rev-vdW-DF2 predicts that Sb6S4Se2Te3 (space group No. 8) has a cell volume per atom of 27.9 A^3/atom.

PBEsol predicts that ordered Cd0.6Hg0.4Se0.2Te0.8 (space group No. 160) has a cell volume per atom of 33.2 A^3/atom.